| crystal | symmetry | case | theory | remark | result |
|---|---|---|---|---|---|
| cubic CsO4Cl | - | (001) biaxial strain, ε = +2.4% | PW91 | without LO-TO splitting | top zone-centre optical mode 996 cm⁻¹ |
| orthorhombic AuCu3Sn4 | #51 | - | PBEsol | - | near-Fermi-level density of states (DOS, window half-width ≈ 0.4 eV) 0.337 states/eV per atom |
| tetragonal lutetium nickel borocarbide | #139 | +1.5% strain along [110], no Poisson relaxation | MACE-MPA-0 (machine-learned potential) | - | strain energy 2.517 meV per atom; uniaxial stress (tension positive) 4.967 GPa |
| tetragonal ScBiAl2O6 | #123 | - | MACE-MPA-0 (machine-learned potential) | - | ΔH_f -2.56 eV/atom |